At the LDA level, Mg-Sn co-doped wurtzite GaN with 25% Mg and 25% Sn on the cation sites (stress-free, one quasi-random Ga24Mg12Sn12N48 cell, uniform polarization reversal through the layered hexagonal structure) (remark: not checked against measurements) shows an energy barrier for polarization reversal of 276.0 meV per formula unit, an energy offset of the reversed-polarization state from the starting state, without dopant migration of 5.0 meV per formula unit and a spontaneous polarization P_s (half the switched charge along c) of 123.5 μC/cm2.
At the r²SCAN level, wurtzite-type ZnO with calcium substituted on 8.33% of the cation sites ((0001) film at -2% biaxial strain, one quasi-random Zn44Ca4O48 cell, lowest unconstrained path found for polarization reversal in 48 formula units) (remark: not checked against measurements) shows an energy barrier for polarization reversal of 58.1 meV per formula unit.
At the r²SCAN level, polar orthorhombic (Pca21) Hf0.75Zr0.25O2 with Si on 3.12% of the cation sites (stress-free, one quasi-random Hf23Zr8SiO64 cell, uniform polarization reversal through the tetragonal structure) (remark: not checked against measurements; the tetragonal structure is distorted) shows an energy barrier for polarization reversal of 27.9 meV per formula unit, an energy offset of the reversed-polarization state from the starting state, without dopant migration of -2.2 meV per formula unit and a spontaneous polarization P_s (half the switched charge along c) of 45.9 μC/cm2.
At the HSE06 on r²SCAN+rVV10 geometries level, HfO2:(Gd,F) in the polar Pca2₁ phase, 6.25% cation-site Gd and 3.12% anion-site F (stress-free, one quasi-random Hf30Gd2O62F2 cell, uniform polarization reversal through the tetragonal structure) (remark: not checked against measurements; the tetragonal structure is distorted) shows an energy barrier for polarization reversal of 68.6 meV per formula unit.
According to HSE06 on r²SCAN+rVV10 geometries, polar orthorhombic (Pca21) Hf0.5Zr0.5O2 with Ba on 6.25% of the cation sites and compensating vacancies on 3.12% of the O sites ((001) film at 0% biaxial strain, one quasi-random Hf15Zr15Ba2O62 cell, uniform polarization reversal with oxygen crossing the cation planes, through Pbcm) (remark: not checked against measurements) has an energy barrier for polarization reversal of 149.2 meV per formula unit.
At the LDA level, HfO2 in the polar orthorhombic phase (space group Pca2_1, No. 29) with uncompensated V_O on 1.56% of O sites ((001) film at 0% biaxial strain, Hf32O63 cell, lowest unconstrained path found for polarization reversal in 32 formula units) (remark: not checked against measurements; a path that begins at a vacancy wasn't tried) shows an energy barrier for polarization reversal of 36.1 meV per formula unit.
According to LDA, Li-Sc co-doped wurtzite ZnO with 16.7% Li and 16.7% Sc on the cation sites (stress-free, one quasi-random Zn32Li8Sc8O48 cell, lowest unconstrained path found for polarization reversal in 48 formula units) (remark: not checked against measurements) has an energy barrier for polarization reversal of 24.7 meV per formula unit.
At the LDA level, wurtzite GaN with Be on 16.7% of the cation sites and Hf on 16.7% of the cation sites (stress-free, one quasi-random Ga32Be8Hf8N48 cell, uniform polarization reversal through the layered hexagonal structure) (remark: not checked against measurements) shows an energy barrier for polarization reversal of 289.7 meV per formula unit, an energy offset of the reversed-polarization state from the starting state, without dopant migration of -0.6 meV per formula unit and a spontaneous polarization P_s (half the switched charge along c) of 127.0 μC/cm2.
According to r²SCAN+rVV10, wurtzite Al0.75Sc0.25N with Zn on 8.33% of the cation sites and Ti on 8.33% of the cation sites (stress-free, one quasi-random Al28Sc12Ti4Zn4N48 cell, uniform polarization reversal through the layered hexagonal structure) (remark: not checked against measurements) has an energy barrier for polarization reversal of 77.9 meV per formula unit, an energy offset of the reversed-polarization state from the starting state, without dopant migration of 8.6 meV per formula unit and a spontaneous polarization P_s (half the switched charge along c) of 111.9 μC/cm2.
According to HSE06 on r²SCAN+rVV10 geometries, polar orthorhombic (Pca21) ZrO2 with Sc on 6.25% of the cation sites and V on 6.25% of the cation sites (stress-free, one quasi-random Zr28Sc2V2O64 cell, lowest unconstrained path found for polarization reversal in 32 formula units) (remark: not checked against measurements) has an energy barrier for polarization reversal of 4.8 meV per formula unit.
At the r²SCAN level, vacancy-compensated Sc-doped Pca2₁ HfO2, Sc on 12.5% of cation sites and vacancies on 3.12% of O sites ((001) film at -2% biaxial strain, one quasi-random Hf28Sc4O62 cell, uniform polarization reversal through the tetragonal structure) (remark: not checked against measurements; the tetragonal structure is distorted) shows an energy barrier for polarization reversal of 56.4 meV per formula unit, an energy offset of the reversed-polarization state from the starting state, without dopant migration of 24.4 meV per formula unit and a spontaneous polarization P_s (half the switched charge along c) of 45.8 μC/cm2.
At the HSE06 on r²SCAN+rVV10 geometries level, Mg-Ti co-doped wurtzite Al0.67Sc0.33N with 4.17% Mg and 4.17% Ti on the cation sites (stress-free, one quasi-random Al28Sc16Ti2Mg2N48 cell, lowest unconstrained path found for polarization reversal in 48 formula units) (remark: not checked against measurements) shows an energy barrier for polarization reversal of 41.4 meV per formula unit.
At the r²SCAN+rVV10 level, vacancy-compensated Sc-doped Pca2₁ ZrO2, Sc on 12.5% of cation sites and vacancies on 3.12% of O sites ((001) film at +2% biaxial strain, one quasi-random Zr28Sc4O62 cell, uniform polarization reversal with oxygen crossing the cation planes, through Pbcm) (remark: not checked against measurements; the polar phase is strongly distorted) shows an energy barrier for polarization reversal of 167.9 meV per formula unit, an energy offset of the reversed-polarization state from the starting state, without dopant migration of 11.8 meV per formula unit and a spontaneous polarization P_s (half the switched charge along c) of 75.2 μC/cm2.
According to r²SCAN, charge-compensated La/Y co-doped polar orthorhombic HfO2 (Pca2_1) with La on 3.12% and Y on 3.12% of cation sites and vacancies on 1.56% of O sites (stress-free, one quasi-random Hf30LaYO63 cell, uniform polarization reversal through the tetragonal structure) (remark: not checked against measurements; the tetragonal structure is distorted) has an energy barrier for polarization reversal of 65.8 meV per formula unit, an energy offset of the reversed-polarization state from the starting state, without dopant migration of 30.3 meV per formula unit and a spontaneous polarization P_s (half the switched charge along c) of 47.0 μC/cm2.
According to GGA-PBEsol, Zn-Hf co-doped wurtzite Al0.67Sc0.33N with 8.33% Zn and 8.33% Hf on the cation sites (stress-free, one quasi-random Al24Sc16Hf4Zn4N48 cell, lowest unconstrained path found for polarization reversal in 48 formula units) (remark: not checked against measurements) has an energy barrier for polarization reversal of 16.1 meV per formula unit.
At the r²SCAN+rVV10 level, orthorhombic Pca2_1 HfO2:La (6.25% of cation sites) with compensating vacancies on 1.56% and additional uncompensated vacancies on 3.12% of the O sites (stress-free, one quasi-random Hf30La2O61 cell, uniform polarization reversal through the tetragonal structure) (remark: not checked against measurements; an electronic state is unsure; the tetragonal structure is distorted) shows an energy barrier for polarization reversal of 93.2 meV per formula unit, an energy offset of the reversed-polarization state from the starting state, without dopant migration of 65.6 meV per formula unit and a spontaneous polarization P_s (half the switched charge along c) of 43.6 μC/cm2.
At the HSE06 on r²SCAN+rVV10 geometries level, Sc- and W-codoped o-HfO2 (Pca2₁), Sc at 6.25% and W at 3.12% of the cation sublattice (stress-free, one quasi-random Hf29Sc2WO64 cell, lowest unconstrained path found for polarization reversal in 32 formula units) (remark: not checked against measurements) shows an energy barrier for polarization reversal of 67.9 meV per formula unit.
At the GGA-PBEsol level, polar orthorhombic (Pca21) ZrO2 ((101) film at +1% biaxial strain, lowest unconstrained path found for polarization reversal in 32 formula units) (remark: not checked against measurements; its saddle is one of uniform reversal) shows an energy barrier for polarization reversal of 36.4 meV per formula unit.
At the r²SCAN+rVV10 level, vacancy-compensated Sc-doped Pca2₁ HfO2, Sc on 6.25% of cation sites and vacancies on 1.56% of O sites ((111) film at -1% biaxial strain, one quasi-random Hf30Sc2O63 cell, lowest unconstrained path found for polarization reversal in 32 formula units) (remark: not checked against measurements) shows an energy barrier for polarization reversal of 36.1 meV per formula unit.
At the GGA-PBEsol level, wurtzite AlN with O on 6.25% of the anion sites and compensating vacancies on 2.08% of the cation sites ((0001) film at -2% biaxial strain, Al47N45O3 cell, lowest unconstrained path found for polarization reversal in 48 formula units) (remark: not checked against measurements) shows an energy barrier for polarization reversal of 89.7 meV per formula unit.
According to LDA, polar orthorhombic (Pca21) HfO2 with Ce on 12.5% of the cation sites ((001) film at -2% biaxial strain, one quasi-random Hf28Ce4O64 cell, uniform polarization reversal through the tetragonal structure) (remark: not checked against measurements) has an energy barrier for polarization reversal of 46.4 meV per formula unit, an energy offset of the reversed-polarization state from the starting state, without dopant migration of 5.9 meV per formula unit and a spontaneous polarization P_s (half the switched charge along c) of 54.9 μC/cm2.
According to r²SCAN+rVV10, wurtzite AlN with Zr on 6.25% of the cation sites and compensating vacancies on 2.08% of the cation sites ((0001) film at -1% biaxial strain, one quasi-random Al44Zr3N48 cell, uniform polarization reversal through the layered hexagonal structure) (remark: not checked against measurements) has an energy barrier for polarization reversal of 399.9 meV per formula unit, an energy offset of the reversed-polarization state from the starting state, without dopant migration of 0.1 meV per formula unit and a spontaneous polarization P_s (half the switched charge along c) of 131.0 μC/cm2.
According to HSE06 on r²SCAN+rVV10 geometries, Sr- and Ta-codoped o-ZrO2 (Pca2₁), Sr at 6.25% and Ta at 12.5% of the cation sublattice (stress-free, one quasi-random Zr26Ta4Sr2O64 cell, uniform polarization reversal with the polar and spacer layers swapping roles) (remark: not checked against measurements; the band's highest image may be no saddle; may be too low, as this method's own top may lie elsewhere; another path to the same state is lower) has an energy barrier for polarization reversal of 14.1 meV per formula unit.
At the r²SCAN level, polar orthorhombic (Pca21) Hf0.5Zr0.5O2 with Ti on 12.5% of the cation sites ((111) film at -2% biaxial strain, one quasi-random Hf14Zr14Ti4O64 cell, uniform polarization reversal with the polar and spacer layers swapping roles) (remark: not checked against measurements) shows an energy barrier for polarization reversal of 36.2 meV per formula unit, an energy offset of the reversed-polarization state from the starting state, without dopant migration of -0.8 meV per formula unit and a spontaneous polarization P_s (half the switched charge along c) of 56.5 μC/cm2.
At the GGA-PBEsol level, Ga-La co-doped wurtzite AlN with 4.17% Ga and 4.17% La on the cation sites (stress-free, one quasi-random Al44Ga2La2N48 cell, lowest unconstrained path found for polarization reversal in 48 formula units) (remark: not checked against measurements) shows an energy barrier for polarization reversal of 80.7 meV per formula unit.
According to HSE06 on r²SCAN+rVV10 geometries, polar orthorhombic (Pca21) Hf0.5Zr0.5O2 with Si on 3.12% of the cation sites and uncompensated vacancies on 3.12% of the O sites (stress-free, one quasi-random Zr16Hf15SiO62 cell, uniform polarization reversal through the tetragonal structure) (remark: not checked against measurements) has an energy barrier for polarization reversal of 32.8 meV per formula unit.
At the r²SCAN level, wurtzite Al0.75Sc0.25N with Ca on 8.33% of the cation sites and Zr on 8.33% of the cation sites (stress-free, one quasi-random Al28Sc12Zr4Ca4N48 cell, lowest unconstrained path found for polarization reversal in 48 formula units) (remark: not checked against measurements) shows an energy barrier for polarization reversal of 48.1 meV per formula unit.
At the GGA-PBEsol level, vacancy-compensated Gd-doped Pca2₁ HfO2, Gd on 6.25% of cation sites and vacancies on 1.56% of O sites ((001) film at 0% biaxial strain, one quasi-random Hf30Gd2O63 cell, uniform polarization reversal with the polar and spacer layers swapping roles) (remark: not checked against measurements) shows an energy barrier for polarization reversal of 47.9 meV per formula unit, an energy offset of the reversed-polarization state from the starting state, without dopant migration of 18.8 meV per formula unit and a spontaneous polarization P_s (half the switched charge along c) of 49.0 μC/cm2.
At the HSE06 on r²SCAN+rVV10 geometries level, polar orthorhombic (Pca21) Hf0.5Zr0.5O2 with Ce on 12.5% of the cation sites ((111) film at +2% biaxial strain, one quasi-random Hf14Zr14Ce4O64 cell, uniform polarization reversal through the tetragonal structure) (remark: not checked against measurements) shows an energy barrier for polarization reversal of 29.2 meV per formula unit.
At the r²SCAN level, Ca-Hf co-doped wurtzite AlN with 16.7% Ca and 16.7% Hf on the cation sites ((0001) film at -2% biaxial strain, one quasi-random Al32Ca8Hf8N48 cell, uniform polarization reversal through the layered hexagonal structure) (remark: not checked against measurements) shows an energy barrier for polarization reversal of 449.5 meV per formula unit, an energy offset of the reversed-polarization state from the starting state, without dopant migration of -14.0 meV per formula unit and a spontaneous polarization P_s (half the switched charge along c) of 123.4 μC/cm2.
At the GGA-PBEsol level, vacancy-compensated Sc-doped Pca2₁ Hf0.5Zr0.5O2, Sc on 12.5% of cation sites and vacancies on 3.12% of O sites ((001) film at 0% biaxial strain, one quasi-random Hf14Zr14Sc4O62 cell, lowest unconstrained path found for polarization reversal in 32 formula units) (remark: not checked against measurements) shows an energy barrier for polarization reversal of 21.6 meV per formula unit.
At the HSE06 on r²SCAN+rVV10 geometries level, Zn- and W-codoped o-Hf0.5Zr0.5O2 (Pca2₁), Zn at 6.25% and W at 6.25% of the cation sublattice (stress-free, one quasi-random Hf14Zr14Zn2W2O64 cell, uniform polarization reversal with oxygen crossing the cation planes, through Pbcm) (remark: not checked against measurements) shows an energy barrier for polarization reversal of 160.0 meV per formula unit.